formula, system, theory, remark, result
an extra Co atom in porous organosilicate glass (SiCOH) with two methyl groups to three Si, "charge 0, mean over cells", PBEsol on r2SCAN geometries, not checked against measurements; the glass is a bond-switching model; a saddle is unconfirmed; a lower path may be missing; charge or spin leaves the guest in some cells; an electronic state is unsure, barrier for 10 Å migration out of its deepest site 2.77 eV
reaction TiI₄(g) + Si₂Cl₆(g) → Ti(SiCl₃)I₃(g) + SiCl₃I(g), -, ωB97X-D3(BJ), -, "reaction entropy ΔS_r (298 K, 1 bar) 14.0 J/(mol K); ΔZPE of reaction -0.7 kJ/mol"
Pt on Ta's site in amorphous TaN, mean over sites, r²SCAN, a learned potential made the glass, "Q_B(Pt) -0.23 e; volume of the Bader basin of Pt 18.3 Å3; magnetic moment of the platinum atom, m(Pt) 0.0 Bohr magnetons; minimum interatomic distance to Pt 2.07 Å"
bare ruthenium(0001), "bis(ethylcyclopentadienyl)ruthenium adsorbed on a full inhibitor layer of benzaldehyde (bound by benzaldehyde → C7H5O* + ½ H2; 2.5 per nm²), surface cell area 1.57 nm²", r2SCAN+rVV10, -, nearest-neighbor distance from the molecule's H to inhibitor O 2.29 Å; h(Ru) of the precursor above the uppermost heavy atom of the unperturbed layer 0.7 Å; Bader net charge of the adsorbate 0.01 e
a single Cu adatom on Mo(110), -, r2SCAN+rVV10, this method missed its lab check on metal adatoms, "adatom adsorption energy E_ads (gas-phase atom as zero, negative if bound) -3.744 eV"
amorphous TiO2 with 4.1 OH per nm², "reaction O-[C4H12NSi]* + HfCl4 → O-HfCl3* + [C4H12NSi]Cl* at a full inhibitor layer of bis(dimethylamino)dimethylsilane (bound by SiMe2(NMe2)2 + H* → SiC4H12N* + C2H7N; 2.0 per nm²), less one molecule per cell,, 1.46 nm² cell", rev-vdW-DF2//r2SCAN+rVV10, not checked against measurements; one patch of a glass that a learned potential made, reaction energy from the separated reactants to the adsorbed products -0.58 eV
wurtzite ZnO with Li on 8.33% of the cation sites and Ga on 8.33% of the cation sites, "stress-free, one quasi-random Zn40Li4Ga4O48 cell", r²SCAN, not checked against measurements, thickness-mode electromechanical coupling coefficient kt² 8.3 %
InGaZnO4 (R3m) with Ce on 11.1% of the Ga sites (1.4×10²¹ cm⁻³), "crystal with Ga and Zn in separate layers, periodic array of neutral dopants, at the undoped r2SCAN lattice, no spin-orbit coupling", r²SCAN, "not checked against measurements; dopant states pin the Fermi level, so the carrier count is an estimate", change in energy on doping of the lowest component of the split majority-spin conduction band edge 0.076 eV; spectral weight carried by the lowest component of the split majority-spin conduction band edge 80 %; doping-induced shift of the second-lowest sublevel of the split conduction band edge (majority spin) 0.892 eV; spectral weight of the second-lowest level into which the conduction band edge splits (majority spin) 11 %